First-principles data

| Formula | Space group | Functional | Result | experimental value |
|---|---|---|---|---|
| HfTiO4 | Pmmn | DFT-PBE | density 7.436 g/cm³; mean distance to the nearest neighbour 1.980 Å; lattice constant a 3.460 Å; lattice constant b 3.551 Å; lattice constant c 10.55 Å; mean distance from the Ti site to its 4 nearest neighbours 1.950 Å | HfTiO4 (Pbcn): density 7.21 g/cm³ |
| cubic rhenium platinum antimonide RePtSb | F-43m | DFT-PBEsol | density 14.35 g/cm³; mean distance to the nearest neighbour 2.664 Å; lattice constant a 6.153 Å; mean distance from the Re site to its 4 nearest neighbours 2.664 Å | - |
| cubic strontium lanthanum nickel sulfide SrLaNi2S6 | Fm-3m | DFT-PBEsol | density 4.890 g/cm³; mean distance to the nearest neighbour 2.436 Å; lattice constant a 8.998 Å; mean distance from the Sr site to its 12 nearest neighbours 3.181 Å | - |
| tetragonal HfSnSiGeO8 | I-4m2 | DFT-PBEsol | density 6.529 g/cm³; mean distance to the nearest neighbour 1.760 Å; lattice constant a 6.612 Å; lattice constant c 6.118 Å; mean distance from the Sn site to its 8 nearest neighbours 2.195 Å | - |
| tetragonal SbAlO3 | P4mm | rev-vdW-DF2 | density 5.663 g/cm³; mean distance to the nearest neighbour 1.912 Å; lattice constant a 3.590 Å; lattice constant c 4.475 Å; mean distance from the Al site to its 5 nearest neighbours 1.862 Å | - |
| orthorhombic SnSiS2F2 | Pmn21 | rev-vdW-DF2 | density 3.364 g/cm³; mean distance to the nearest neighbour 2.007 Å; lattice constant a 4.640 Å; lattice constant b 9.600 Å; lattice constant c 5.517 Å; mean distance from the Sn site to its 7 nearest neighbours 2.955 Å | - |
| monoclinic Pb3C2Ge | P21 | DFT-PBE | density 8.534 g/cm³; mean distance to the nearest neighbour 2.409 Å; lattice constant a 3.907 Å; lattice constant b 6.685 Å; lattice constant c 10.88 Å; β of the conventional cell 100.3 ° | - |
| Sn4PbGe3 | Pm | DFT-PBEsol | density 6.065 g/cm³; mean distance to the nearest neighbour 2.620 Å; lattice constant a 6.313 Å; lattice constant b 4.395 Å; lattice constant c 8.879 Å; β of the conventional cell 90.09 ° | - |